The recoil ejection of S from the surface of (100) surface of molybdenum, initially bare, with 1.3 sulfur atoms added per square nanometer (single trajectory, topmost S bonded to 5 Mo atoms of the slab and given 7.391 eV of kinetic energy along the outward normal, 0.79 nm² supercell, T = 0 K) was studied in r2SCAN molecular dynamics, where its force pulling the S back (at 8.2 fs) equals 3.16 eV/Å, its force pulling the S back (at 17.5 fs) equals 3.84 eV/Å, its force pulling the S back (at 26.94 fs) equals 3.35 eV/Å, its force pulling the S back (at 41.97 fs) equals 1.47 eV/Å, its force pulling the S back (at 62.26 fs) equals 0.80 eV/Å and its force pulling the S back (at 87.19 fs) equals 0.43 eV/Å.
Vanadium incorporated on the magnesium sublattice in MgO [Fm3̄m] (M_tot = 2 μ_B at q = +1, M_tot = 3 μ_B at q = 0) was studied in hybrid DFT (HSE06) (remark: such energies were too low in their lab check), where its vertical emission energy if radiative (electron capture at charge +1) equals 1.54 eV, its vertical photoionization energy (electron release from charge 0) equals 4.10 eV, its vertical emission energy if radiative (hole capture at charge 0) equals 2.44 eV and its vertical photoionization energy (hole release from charge +1) equals 5.00 eV.
Within DD-r2SCAN, Mg_Ge in α-quartz GeO₂ (M_tot = 1 μ_B at q = +1, M_tot = 0 μ_B at q = 0) (remark: it has rearranged away from the named sites; the same atoms are lower as another defect; such values missed their lab check) is found to have a relaxation energy (charge +1, from the geometry of charge 0) of 1.45 eV, a Huang Rhys factor (charge +1, from the geometry of charge 0) of 38, an effective phonon energy (charge +1, along the +1/0 configuration coordinate) of 33 meV, a relaxation energy (charge 0, from the geometry of charge +1) of 1.56 eV, a Huang Rhys factor (charge 0, from the geometry of charge +1) of 37 and an effective phonon energy (charge 0, along the +1/0 configuration coordinate) of 38 meV.
An O atom (neighbours Zn at 1.88 Å (which has 3 O), Zn at 1.96 Å (4 O), Zn at 2.00 Å (4 O), Zn at 2.08 Å (4 O)) in amorphous Ga-Zn-O with Ga:Zn = 1:5 (defect-free quenched configuration #4, spectral broadening 1 eV, measured ZnO peak used as the energy calibration standard) was studied in r2SCAN with half a core hole (remark: not checked against measurements; a learned potential made the glass), where its peak cross-section of the O K-edge absorption (1st of 3 peaks) equals 0.90 Mb, its peak cross-section of the O K-edge absorption (2nd of 3 peaks) equals 1.33 Mb and its peak cross-section of the O K-edge absorption (3rd of 3 peaks) equals 0.68 Mb.
Within r2SCAN molecular dynamics, the recoil ejection of ZrF from the surface of fluorinated monoclinic ZrO2(-111), with 18.0 F per nm² (kick along the outward normal to the group ZrF as a whole, which has 3 Zr-O and 4 Zr-F bonds to the surface and whose Zr lies 1.80 Å below the highest atom, 1.33 nm² cell at 0 K, one trajectory after a recoil of 15.45 eV) is found to have an angle of its flight from the normal (as the ZrF3 comes clear) of 16 degrees, a kinetic energy of its lateral motion (as the ZrF3 comes clear) of 0.29 eV, a kinetic energy of its rotation and vibration (as the ZrF3 comes clear) of 0.87 eV, a kinetic energy of the slab (as the ZrF3 comes clear) of 2.41 eV and a largest displacement in the slab (as the ZrF3 comes clear) of 1.58 Å.
tetragonal (P42/nmc) Hf0.5Zr0.5O2 with Al on 6.25% of the cation sites and Cl on 3.12% of the anion sites (stress-free, one quasi-random Hf15Zr15Al2O62Cl2 cell) was studied in HSE06 on r2SCAN+rVV10 geometries (remark: not checked against measurements), where its highest filled level relative to the polar Pca21 phase's (aligned at the anions) equals -0.04 eV and its lowest empty level relative to the polar Pca21 phase's (aligned at the anions) equals 0.15 eV.
HfO₂:(Sc,W) in the polar Pca2₁ phase, on 6.25% and 3.12% of cation sites respectively (mechanically free, single SQS configuration Hf₂₉Sc₂WO₆₄, uniform polarization flip, spacer layers turn polar and polar layers turn into spacers) was studied in DFT (r2SCAN) (remark: not checked against measurements), where its energy of the reversed state relative to the start, with the dopants left in place equals 1.6 meV per formula unit and its spontaneous polarization (half the charge switched along c) equals 51.7 μC/cm².
Within hybrid DFT (HSE06), the Oᵢ-Hᵢ complex in cubic Y₂O₃ (charge 0, spin 1/2, about C1 symmetry, nucleus: O with 1 O at 2.23 Å and 4 Y at 2.25 to 2.35 Å, 2.23 Å from the atom with the most spin) (remark: this charge is never the stable one) is found to have a principal ¹⁷O hyperfine value (smallest in size) of -13.4 MHz, a principal ¹⁷O hyperfine value (middle in size) of -13.9 MHz, a principal ¹⁷O hyperfine value (largest in size) of -173 MHz and a core-polarization part of the isotropic ¹⁷O hyperfine coupling of 45.5 MHz.
scission of the hafnium–oxygen bond of Hf(OH)₃-OY(OH)₂(H₂O), a cluster model of doped or mixed HfO₂, by HF in water (3 additional explicit water molecules, 1 M etchant, pathway in which the metal first binds the incoming group) was studied in ωB97M-V/C-PCM//B3LYP-D4 (remark: this method missed its lab check; the change with temperature is unreliable; a structure keeps a stray imaginary mode; the metal has fewer neighbors than in many solids, so may react far more easily than its film; the metal may hold too few waters; ωB97M-V's barriers on metals are below measured ones; forms with a further bridge, which can be much lower, were left out), where its log10 of the Eyring rate per bond in s⁻¹ (80 °C, 1 mol/L of etchant) equals 3.9.
Within DFT-PBEsol, interstitial B at the coincidence interface of tetragonal MoSi2(110) with Ru(0001) (one solute atom per 1.24 nm², matched at 7:19 surface cells, rotated by 4.2°, Ru strained by 1.6% and 1.3%) (remark: the same calculation in r2SCAN missed its lab check; an idealized interface, with no sites tried inside the Ru; the conductor would break within itself first) is found to have a Rice-Wang change in the work of separation per solute atom (negative if embrittling) (solute on the Ru fracture surface) of -0.47 eV.
Within r2SCAN+rVV10, (Mg, Ta):ZrO₂, antipolar orthorhombic Pbca, Mg/(all cations) = 3.12%, Ta/(all cations) = 6.25% (fully relaxed, single Zr₂₉Ta₂MgO₆₄ SQS) (remark: not checked against measurements) is found to have an energy relative to the polar Pca21 phase of -13.2 meV per formula unit.
Within LAK on r2SCAN geometries, an O atom (bonded to 2 In and 1 Ga; 2.58 Å from the defect) at interstitial H (charge -1; as a hydroxyl; nearest metals Ga at 2.3 Å, Ga at 2.5 Å, In at 2.6 Å, Ga at 2.6 Å and In at 2.9 Å) in amorphous In-Ga-O with In:Ga = 1:1 (remark: such values missed their lab check; a learned potential made the glass; metals trap two of the electrons, and in HSE06 such forms are almost never as stable as charge +1; includes a lasting rearrangement of the glass) is found to have a quadrupole coupling C_Q of ¹⁷O of 5.51 MHz.
the surface step CH₂NH* → CH₂* + NH* on aluminum/copper-terminated θ-CuAl₂(101) was studied in rev-vdW-DF2 (remark: this method missed its lab check), where its activation barrier from the adsorbed reactant equals 1.33 eV and its energy of the transition state relative to the gas-phase reactant equals -0.34 eV.
the reactant complex of the gas-phase abstraction Cu(P(CH3)3)(acac) + OH → Cu(CH3C(O)CHC(CH2)O)(P(CH3)3) + H2O (doublet; acac: acetylacetonate) was studied in ωB97X-D3(BJ), where its entropy at 298 K and 1 bar relative to the separated reactants equals -155.6 J/(mol K), its Cu-O distance (additional bond between the two reactants) equals 1.87 Å, its Cu-O Mayer bond order (additional bond between the two reactants) equals 0.84, its total Hirshfeld charge on the first reactant's atoms equals 0.39 e and its net spin population on the first reactant's atoms equals 0.86.
The band of the torsion of OH bonded to Si (one mode per cell) at the reacting site before the step Hf-O-H* + HfCl4 → Hf-O-HfCl3* + HCl (earlier: HfCl4 binds at O-H and loses Cl as HCl, then H2O replaces the grafted group's Cl with OH, releasing HCl (three times)) on α-cristobalite SiO2(101) with 4.9 single silanols per nm² (1.6 nm² cell) was studied in rev-vdW-DF2 (remark: not checked against measurements), where its infrared intensity (per cell, field normal to the surface) equals 18 km/mol.
phosphorus substituted on an Si site at the coincidence interface of tetragonal WSi₂(110) with Si-terminated 3C-polytype SiC(111) (Γ = 1/0.71 atoms/nm², 4:9 interface supercell, twisted by 0.2°, SiC lattice strained -1.7% and -2.5%) was studied in DFT (r2SCAN) (remark: not checked against measurements; an idealized interface, with no sites tried inside the SiC; includes a transfer of charge that parted faces wouldn't have), where its free-surface segregation energy from a substitutional site in bulk WSi2 (negative if bound) (solute on the SiC fracture surface) equals -1.50 eV.
substitutional O on the N site at the Σ5 (310)/[001] STGB of rock-salt TiN (0.57 nm² per solute atom) was studied in DFT-PBEsol (remark: not checked against measurements), where its Rice-Wang change in the work of separation per solute atom (negative if embrittling) (solute at its most stable site on either fracture surface) equals -0.18 eV.
Clᵢ in 4H-SiC (4H host, 1×10²⁰ defects per cm³ in charge state +1, single-mode RTA at 300 K, scattering by free electrons and holes omitted) was studied in r2SCAN + T-matrix and Boltzmann transport (remark: this method missed its lab check on dopants that give free carriers; the defect's scattering is probably a little low), where its phonon frequency (below which 50% of the heat is carried) equals 2.6 THz and its phonon mean free path (below which 50% of the heat is carried) equals 1500 nm.
Within r2SCAN ΔSCF on r2SCAN+rVV10 geometries, a Hf atom (in C8H26HfN4; bonded to 4 N, and to 2 O of the surface) of reacted Hf(NMe2)4 (turned into C8H26HfN4 (with H2 from the slab, on O)) on a-Ta₂O₅ functionalized with OH at 4.7 groups/nm² (adsorbed at a surface density of 0.79 × 10¹⁴ per cm²) (remark: not checked against measurements; one small patch, and a learned potential made the glass; the surface is metastable, as it has a lower form; other products may be lower; less sure for a transition metal in a compound) is found to have a core-level Hf 4f7/2 binding-energy shift (relative to Hf bonded to 4 N in gaseous Hf(NMe2)4) of 0.80 eV, an initial-state part of the Hf 4f7/2 shift (relative to Hf bonded to 4 N in gaseous Hf(NMe2)4) of 1.69 eV and a final-state (screening) part of the Hf 4f7/2 shift (relative to Hf bonded to 4 N in gaseous Hf(NMe2)4) of -0.89 eV.
O₃ on GaN(101̄0) with every surface Ga bonded to one F and every surface N bonded to one H (molecular adsorbate, areal density 1.01 nm⁻²) was studied in RPBE-D3//r2SCAN+rVV10 (remark: not checked against measurements), where its adsorption energy (negative if bound) equals -0.33 eV.
Pt/Au(100), single adatom at a close-packed step was studied in transition-state theory on RPBE with r2SCAN+rVV10's prefactor (remark: the same calculation in r2SCAN+rVV10 missed its lab check on barriers; the adatom is metastable, as it's lower once it enters or rearranges the surface; the prefactor is assumed, and may be tenfold off), where its rate per path of descending the step by exchange (25 °C) equals 3.1e+08 s⁻¹, its rate per path of descending the step by exchange (100 °C) equals 1.9e+09 s⁻¹, its rate per path of descending the step by exchange (250 °C) equals 1.5e+10 s⁻¹ and its rate per path of descending the step by exchange (400 °C) equals 4.6e+10 s⁻¹.
Within DFT-PBEsol, a single Pd adatom on monolayer 1T-HfS2 (remark: the same calculation in r2SCAN+rVV10 missed its lab check on barriers) is found to have a hopping diffusion barrier in the easiest direction of 0.830 eV.
An O atom (bonded to 1 Ti at 1.87 Å and 2 Hf at 2.07 to 2.27 Å; 2.0 Å from the defect's centre; 2.1 Å into the monoclinic HfO2(010) from the electrode's outer plane) at a Ti vacancy (in the electrode's outer plane) in a stack of TiN(001)/m-HfO₂(010)/TiN(001) stack with 3.7 extra O atoms per nm² was studied in r2SCAN ΔSCF (remark: atoms' shifts narrowly missed their lab check; one small model of the interface; includes a wider rearrangement of the stack; atoms move off their sites; the shift's zero is unsure by a few tenths of an eV), where its core-level O 1s binding-energy shift (relative to the mean line 3 to 5.5 Å from the metal in the monoclinic HfO2(010) without the defect) equals 0.01 eV.
acidic Si–O hydrolysis (cluster: Si(OH)₂F-OSi(OH)₃, model for: SiO₂, etchant: aq. H₃O⁺) (no explicit water beyond the model, etchant concentration 1 mol·L⁻¹, associative mechanism) was studied in ωB97M-V/C-PCM//B3LYP-D4 (remark: this method missed its lab check; with so few waters the barrier may be far off), where its Gibbs energy barrier at 25 °C (largest rise from the reactants or any minimum reached first) equals 90.4 kJ/mol and its log10 of the Eyring rate per bond in s⁻¹ (25 °C, 1 mol/L of etchant) equals -3.0.
clean beta-phase Ga₂O₃(010) substrate after C₂H₄ adsorption (molecular adsorbate, areal density 0.73 nm⁻²) was studied in HSE06-D3//r2SCAN+rVV10 (remark: the surface is metastable, as it has a lower form; a bond of the surface opens), where its adsorption energy (negative if bound) equals -2.09 eV.
Mg-doped 4H-SiC (P6₃mc, 1.3×10²¹ cm⁻³, 2.78% of C sites substituted) (periodic array of neutral dopants, site beside 4 Si (quasi-cubic), at the undoped r2SCAN lattice, site symmetry 1, no spin-orbit coupling) was studied in HSE06 on r2SCAN geometries (remark: not checked against measurements; another form is close in energy, and other methods may prefer it), where its dopant scattering potential for holes (rms matrix element times cell volume, between states 0.79 Å⁻¹ apart and 0.27 eV from the band edge) equals 89 eV Å³.
Within DFT-PBEsol, the band of the scissor of NH2 bonded to Si (3 modes per cell) at the reacting site before the step N-H* + Hf(NMe2)4 → N-Hf(NMe2)3* + HNMe2 on amorphous Si3N4 with 4.3 NH2 and 4.3 NH per nm² (1.2 nm² cell) (remark: such values missed their lab check in r2SCAN+rVV10; one small patch, and a learned potential made the glass) is found to have a harmonic wavenumber (intensity-weighted mean) of 1472 cm-1.
La on Ca's site next to interstitial H in CaF2 [Fm-3m] (charge 0, C4v symmetry) was studied in RPBE at r2SCAN's lattice, where its bond length H-La (at the defect) equals 2.295 Å.
Within hybrid DFT (HSE06), C on Ge's site next to N on Ge's site in diamond-cubic Ge [Fd-3m] (in its lowest form at each charge) (remark: a charge isn't stable at this strain) is found to have a transition level above the valence band top at a hydrostatic volume change of +1.5% (-1/-2) of 0.289 eV and a transition level above the valence band top at +2% biaxial strain in the (001) plane in the most favourable orientation (-1/-2) of -0.169 eV.
Within B2GP-PLYP-D3(BJ)//ωB97X-D3(BJ), the gas-phase dissociative ionization e⁻ + MnCp(CO)(OH2) → MnCp(OH2)⁺ + CO + 2 e⁻ (remark: not checked against measurements; a ground state's spin is unsure; spin-contaminated) is found to have a thermochemical threshold energy at 0 K of 5.68 eV.
F on O's site next to Ti on Hf's site in monoclinic HfO2 [P21/c] (charge 0, spin 1/2, on the O site with 3 Hf at a mean 2.08 Å, about C1 symmetry, nucleus: Hf with 7 O at 2.05 to 2.26 Å, 3.57 Å from the atom with the most spin) was studied in r2SCAN on HSE06 geometries, where its net spin on the atom (in its Voronoi cell) equals 0.002 electrons.
Within DFT (r2SCAN), a Si dangling bond (backed by three O) near the interface of SiO2 on Si(001) (model 3) (3.6 Å into the amorphous SiO2 from interface 2, total charge 0, reaction: Si-H + NH3 → Si-NH2 + H2) (remark: one path at one site in one model; the reactants have a lower arrangement; not checked against measurements) is found to have an energy of the initial state relative to the neutral passivated site alone and NH3 in the gas of -0.01 eV.